Simulation summary

Formula, Case, Method, Remark, Fermi-referenced Mo 3d5/2 XPS binding energy calibrated to a single measured peak [eV], Mo 3d5/2 CLS relative to the substrate component [eV]
bare Mo(110) surface, "surface Mo atom (bonded to 10 Mo, and to O of the adsorbate; 0.2 Å above the adsorbate-free surface's top heavy atom) beside intact adsorbed benzaldehyde, surface concentration Γ = 0.89 nm⁻²", PBEsol ΔSCF on r²SCAN+rVV10 geometries, "its lab check passed, but had no case like this", 228.13, 0.23